Computed values

Compound; Symmetry; System; Theory; Remark; Result
m-zirconium oxide; -; vacancy–vacancy complex (VO–VO); r²SCAN; at or just beyond a band edge in HSE06; transition level above valence band (-2/-3) 4.39 eV
baddeleyite-type hafnium dioxide; -; lutetium–silicon complex (LuHf–SiHf); HSE06; the host may rearrange around Lu_Hf–Si_Hf(+1); binding energy (positive if they attract) (Lu_Hf(0) + Si_Hf(+1) → Lu_Hf–Si_Hf(+1)) 0.61 eV
cubic Mg₂₃La₆C(111) surface; Fm3̄m; terminated by 3 Mg over Mg and, on the other side, terminated by 3 La over 3 Mg; r²SCAN; -; "mean surface energy 0.84 J/m²; mean tensile surface stress averaged over directions 0.2 N/m"
monoclinic CuAgGeSe₃(110) surface; Cc; terminated by Cu over Se; r²SCAN; -; work function 4.18 eV